{"formula": "InGaTe3", "sg": "Cc", "case": "(010) surface, 12.8 Å film", "xc": "hybrid DFT (HSE06)", "mean NN distance [Å]": 2.640, "film thickness (nucleus to nucleus) [Å]": 11.49, "shortest interatomic distance [Å]": 2.552}
{"formula": "Rb2Li2PbO4(010) slab", "sg": "C2/m", "case": "3.4 Å film", "xc": "DFT (r2SCAN)", "mean NN distance [Å]": 2.054, "film thickness (nucleus to nucleus) [Å]": 1.880, "shortest interatomic distance [Å]": 1.822}
{"formula": "Sr3AsSb(100) slab", "sg": "Pmmn", "case": "9.5 Å film", "xc": "hybrid DFT (HSE06)", "mean NN distance [Å]": 3.060, "film thickness (nucleus to nucleus) [Å]": 8.003, "shortest interatomic distance [Å]": 2.986}
{"formula": "TiCoNiCu(110) slab", "sg": "P4mm", "case": "4.2 Å film", "xc": "DFT (PBEsol)", "mean NN distance [Å]": 2.329, "film thickness (nucleus to nucleus) [Å]": 2.544, "shortest interatomic distance [Å]": 2.272}